{"compound": "Na2HfWO6", "space_group": "R-3", "method": "r2SCAN", "in-plane electron effective mass m*ab [m₀]": 0.61, "electron effective mass along the c axis [m₀]": 0.57}